DFT results

## Ge-H cleavage, GeH2(SiH3)-H cluster for SiGe, water assisted by NH3, aqueous, reactants plus 3 explicit H2O, etchant conc. 1 M, direct non-adduct route
PBE0-D3(BJ)/SMD//B3LYP-D4 results
remark: this method missed its lab check; the change with temperature is unreliable; ωB97M-V's barriers for Ge and SiGe are far above those from measured etch rates
log10 of the pseudo-first-order Eyring rate constant per bond in s⁻¹ at 80 °C and 1 mol/L etchant: -8.6